DFT results

crystal; case; functional; remark; equilibrium charge state with EF = E_VBM of GaAs [e]; lowest-energy charge state with the Fermi level at the GaAs CBM [e]
an As vacancy near the interface of Al2O3 on As-terminated GaAs(001); 3.6 Å into the GaAs from interface 1, the upper As-terminated (001) face of GaAs against Al2O3, at a site bonded to 4 Ga; DFT-r2SCAN; "one site in one model; shallow levels aren't counted; includes a wider rearrangement of the stack; the defect moves or rebonds away from this site"; 1; -3